Computed values

AgFeGeO4 in P6222 | PBE+U | magnetization M: 0.24 μB/atom
La-123 (La-123), +1% biaxial strain in the (001) plane | DFT-PBEsol | average in-plane normal stress (+ tensile, − compressive): 2.552 GPa